Computed values

When Ti8Mo2Ir (C2/m, #12) is calculated with r²SCAN, the lightness (L*) is 79, the a* is 0.00, the b* coordinate in CIELAB colour space is 2 and the CIELAB chroma C* is 2.
We ran r²SCAN on Sr8PdGe2 (C2/m, #12) and found that its lightness (L*) is 70, its a* is 2, its b* coordinate in CIELAB colour space is -4 and its CIELAB chroma C* is 4.
We ran r²SCAN on MgRhPdCu (F-43m) and found that its lightness (L*) is 82, its a* is 0.00, its b* coordinate in CIELAB colour space is 2 and its CIELAB chroma C* is 2.
When Pd8SbSe2 (C2/m, #12) is calculated with r²SCAN, the lightness (L*) is 79, the a* is 1, the b* coordinate in CIELAB colour space is 5 and the CIELAB chroma C* is 6.
We ran r²SCAN on CaMo2B6 (Immm, #71) and found that its lightness (L*) is 74, its a* is 2, its b* coordinate in CIELAB colour space is 5 and its CIELAB chroma C* is 5.
When La2AuIn8 (P4/mmm, #123) is calculated with r²SCAN, the lightness (L*) is 87, the a* is -1, the b* coordinate in CIELAB colour space is 4 and the CIELAB chroma C* is 4.
When Ta2Co3Au2 (R-3m) is calculated with r²SCAN, the lightness (L*) is 77, the a* is 2, the b* coordinate in CIELAB colour space is 2 and the CIELAB chroma C* is 3.
When Ag4Au2Ga (Cmmm) is calculated with r²SCAN, the lightness (L*) is 87, the a* is 0.00, the b* coordinate in CIELAB colour space is 1 and the CIELAB chroma C* is 1.
When Pt5Sn2 (P4/mmm, #123) is calculated with r²SCAN, the lightness (L*) is 83, the a* is 3, the b* coordinate in CIELAB colour space is -1 and the CIELAB chroma C* is 3.
We ran r²SCAN+rVV10 on La6SbAs2S3 (C2/m) and found that its lightness (L*) is 58, its a* is -4, its b* coordinate in CIELAB colour space is -4 and its CIELAB chroma C* is 6.
When Sr5Ag4Zn (P4/mmm) is calculated with r²SCAN, the lightness (L*) is 72, the a* is 0.00, the b* coordinate in CIELAB colour space is -8 and the CIELAB chroma C* is 8.
We ran r²SCAN on Ru3Ir (Pmm2) and found that its lightness (L*) is 87, its a* is -2, its b* coordinate in CIELAB colour space is -2 and its CIELAB chroma C* is 3.
We ran r²SCAN on Cu3MnSe4 (P-43m) and found that its lightness (L*) is 57, its a* is -13, its b* coordinate in CIELAB colour space is 0.00 and its CIELAB chroma C* is 13.
When Hf2Rh2In (P4/mbm) is calculated with r²SCAN, the lightness (L*) is 75, the a* is -3, the b* coordinate in CIELAB colour space is 1 and the CIELAB chroma C* is 3.
We ran r²SCAN on ScPdCu4 (F-43m, #216) and found that its lightness (L*) is 78, its a* is 2, its b* coordinate in CIELAB colour space is -4 and its CIELAB chroma C* is 4.
We ran r²SCAN on ThMoB4 (Cmmm, #65) and found that its lightness (L*) is 72, its a* is 1, its b* coordinate in CIELAB colour space is 1 and its CIELAB chroma C* is 2.